Simulation summary

Crystal; Symmetry; Theory; Remark; Result
orthorhombic Na3 S2 Sb1 Se2; Fmm2, orthorhombic; PBEsol; without LO-TO splitting; top optical phonon 367 cm⁻¹
tetragonal Au1 In3 Zr4; P4/mmm, tetragonal; SevenNet-l3i5 (machine-learned potential); -; bulk modulus 96 GPa
Cs2K2AuCl3; P4/mmm; LDA; -; volume 34.9 Å³ per atom
InGa4As4Bi; Imm2; PET-MAD-S 1.6 (machine-learned potential); -; bulk modulus 56 GPa